Computed values

formula; system; functional; remark; orders of magnitude by which uptake on W(110) is faster than on Si3N4 at 150 °C; orders of magnitude by which uptake on W(110) is faster than on Si3N4 at 250 °C; orders of magnitude by which uptake on W(110) is faster than on Si3N4 at 350 °C
uncovered W(110) vs. NH2/NH-terminated amorphous Si3N4 (4.3 and 4.3 per nm² respectively); "initial uptake of (cyclopentadienyl)trimethoxohafnium after the inhibitor aniline (100 Pa; a full layer wherever it stays), precursor gas at 10 Pa"; transition-state theory on rev-vdW-DF2//r²SCAN+rVV10 (no better than guessing on published processes); "this method missed its lab check on sticking probabilities; first steps on ideal surfaces, not a film's selectivity; one patch of a glass that a learned potential made; the slab has a lower form; this approach missed its lab check on selectivity; uptake on W(110) is rough"; -0.2; -0.8; -1.0